Simulation summary

Task: estimate the harmonic transition-state theory on r2SCAN+rVV10//rev-vdW-DF2 result for the reaction CH3C(CH)N* → CH3C(C)N* + H* on Al/Ni-terminated NiAl(110) (remark: the same calculation in rev-vdW-DF2 missed its lab check on barriers).
Answer: log10 of the forward rate constant in s⁻¹ (200 °C) 3.6, log10 of the forward rate constant in s⁻¹ (300 °C) 5.3, log10 of the forward rate constant in s⁻¹ (400 °C) 6.5 and log10 of the backward rate constant in s⁻¹ (300 °C, per site at unit coverages) 7.9

Q: What does harmonic transition-state theory on RPBE//rev-vdW-DF2 give for the dissociation of adsorbed CHCF2 into adsorbed CCF2 and H on Ir(111)?
A: The log10 of the forward rate constant in s⁻¹ (200 °C) is 9.5, the log10 of the forward rate constant in s⁻¹ (300 °C) is 10.2, the log10 of the forward rate constant in s⁻¹ (400 °C) is 10.7 and the log10 of the backward rate constant in s⁻¹ (300 °C, per site at unit coverages) is 7.6.

Q: What does harmonic transition-state theory on optB88-vdW//rev-vdW-DF2 give for *HfCl4 + *H → *HfCl3 + *HCl on the mixed Hf/N-terminated HfN(100) surface (remark: the same calculation in rev-vdW-DF2 missed its lab check on barriers; the program warned about an electronic state; freeing the products takes more than this barrier; probably too high; only an estimate, as no saddle converged; a reactant or product has no intact minimum)?
A: The log10 of the forward rate constant in s⁻¹ (200 °C, per site at unit coverages) is -17.6, the log10 of the forward rate constant in s⁻¹ (300 °C, per site at unit coverages) is -11.9 and the log10 of the forward rate constant in s⁻¹ (400 °C, per site at unit coverages) is -7.9.

Q: What does harmonic transition-state theory on RPBE//rev-vdW-DF2 give for the reaction Al(CH3CH(CH3)O)(N(CH3)2)* → Al(N(CH3)2)* + CH3CH(CH3)O* on Al-terminated Al3Ti(110)?
A: The log10 of the forward rate constant in s⁻¹ (200 °C) is 1.4, the log10 of the forward rate constant in s⁻¹ (300 °C) is 3.4, the log10 of the forward rate constant in s⁻¹ (400 °C) is 4.8 and the log10 of the backward rate constant in s⁻¹ (300 °C, per site at unit coverages) is 9.1.

Task: estimate the harmonic transition-state theory on rev-vdW-DF2 result for the Langmuir–Hinshelwood step cyclo[C(CH2CH3)CHCH(O)CHCH](a) + O(a) → cyclo[C(CHCH3)CHCH(O)CHCH](a) + OH(a) over Ru(10-11) (remark: this method missed its lab check on barriers).
Answer: log10 of the forward rate constant in s⁻¹ (200 °C, per site at unit coverages) 0.7, log10 of the forward rate constant in s⁻¹ (300 °C, per site at unit coverages) 2.8, log10 of the forward rate constant in s⁻¹ (400 °C, per site at unit coverages) 4.3 and log10 of the backward rate constant in s⁻¹ (300 °C, per site at unit coverages) 2.6

Task: estimate the harmonic transition-state theory on RPBE//rev-vdW-DF2 result for the reaction Al(CH3CH(CH2)CH3)2(Cp)* → Al(CH3CH(CH2)CH3)2* + (Cp)* on Al-terminated θ-CuAl2(001) (remark: an earlier saddle may be higher; no saddle was found on the path; the reactant is unbound in this method, so this means little).
Answer: log10 of the forward rate constant in s⁻¹ (200 °C) 13.0, log10 of the forward rate constant in s⁻¹ (300 °C) 13.1 and log10 of the forward rate constant in s⁻¹ (400 °C) 13.1

Task: estimate the harmonic transition-state theory on r2SCAN+rVV10//rev-vdW-DF2 result for the reaction Mo(N(CH3)2)(NH)* → Mo(NH)* + N(CH3)2* on Mo/N-terminated β-Mo2N(001) (remark: the same calculation in rev-vdW-DF2 missed its lab check on barriers).
Answer: log10 of the forward rate constant in s⁻¹ (200 °C) -4.4, log10 of the forward rate constant in s⁻¹ (300 °C) -1.4 and log10 of the forward rate constant in s⁻¹ (400 °C) 0.7

Task: estimate the harmonic transition-state theory on RPBE//rev-vdW-DF2 result for the reaction Mo(N(CH3)2)2* → Mo(CH3NCH2)(N(CH3)2)* + H* on Mo(321).
Answer: log10 of the forward rate constant in s⁻¹ (200 °C) 7.2, log10 of the forward rate constant in s⁻¹ (300 °C) 8.2, log10 of the forward rate constant in s⁻¹ (400 °C) 8.8 and log10 of the backward rate constant in s⁻¹ (300 °C, per site at unit coverages) -0.2